Formula  System  Method  Remark  Result
bare Pd(111)  reaction N2H4 → NH2* + NH2* (dissociative adsorption), 1.05 nm² cell  r2SCAN+rVV10  r2SCAN+rVV10's magnetism here may be an artefact  N-N distance at the transition state (a bond that the reaction breaks) 2.10 Å; lower bound on the transition state's imaginary frequency 372 cm-1
adsorbate-free InN(101̄0)  reaction N2H4(g) → NH2* + NH2* (dissociative adsorption; NH2 goes to the N atom and NH2 to the In atom) at two top atoms that face each other across a trough (bare In and bare N), cell cross-section 1.61 nm² parallel to the surface  r2SCAN+rVV10  -  N-N distance at the transition state (a bond that the reaction forms) 2.05 Å; N-In distance at the transition state (a bond that the reaction forms) 2.21 Å; N-N distance at the transition state (a bond that the reaction breaks) 1.97 Å; lower bound on the transition state's imaginary frequency 415 cm-1